DFT results

Compound; System; Method; Remark; Result
the aqueous cleavage of the Si-N bond of Si(NH2)3-N(SiH3)2 (a cluster model of silicon nitride) by HF with acetic acid; 3 further explicit waters, etchant at 1 mol/L, its parts already together, associative path; ωB97M-V/SMD//B3LYP-D4; "this method missed its lab check; probably overstates the barrier, as another protonated group would leave first; another path, with a much lower barrier, may be taken instead; ωB97M-V's Si-N barriers are far below those from measured etch rates"; "ΔG‡(25 °C, largest rise from reactants or any earlier minimum, incl. off-path) 82.6 kJ mol⁻¹; log₁₀(k_TST/s⁻¹) per bond (25 °C, [preassociated etchant] = 1 M) -1.7"
a-Si3N4 surface bearing 4.3 NH2 groups and 4.3 NH groups per nm²; reaction N-H* + Si2Cl6 → N-Si(SiCl3)Cl2* + HCl, supercell area of 1.16 nm²; HSE06-D3(BJ)//r²SCAN+rVV10; "r2SCAN+rVV10 missed its lab check on barriers; includes a surface proton's move; its edge-sharing tetrahedra may be unusually reactive; one patch of a glass that a learned potential made; the slab has a lower form"; energy barrier with respect to the adsorbed state 0.76 eV
CH3-functionalized a-SiO2 with 4.1 Si-CH3 sites per nm²; "surface Si atom (bonded to 2 O and C, and to O of the adsorbate; 1.9 Å below the adsorbate-free surface's top heavy atom) beside reacted OH (bonded to the surface, from which CH3 came loose), surface concentration Γ = 0.69 nm⁻²"; r²SCAN ΔSCF on r²SCAN+rVV10 geometries; "its lab check passed, but had no case like this; one small patch, and a learned potential made the glass; other products may be lower"; "Si 2p3/2 core-level binding energy (CLBE, from the surface's pre-adsorption vacuum level, aligned to one measured peak) 107.46 eV; ΔBE(Si 2p3/2) vs. the substrate peak -0.63 eV; Si 2p3/2 XPS shift due to initial-state effects, measured from the substrate's own peak -0.67 eV; final-state contribution to the Si 2p3/2 core-level shift relative to the substrate peak 0.04 eV"
F on O's site in a stack of amorphous Al2O3 between TaN(001) electrodes with 4.8 more O per nm²; N = 8.0×10¹³ cm⁻², 2.1 Å from the electrode's outermost plane at interface 1, site with 2 Al and 1 Ta bonds; LAK; one site in one model; "ΔN_Bader of the electrode due to the defect (positive for electrons gained) 0.43; atoms-in-molecules (AIM) net charge on the fluorine atom -0.89 e"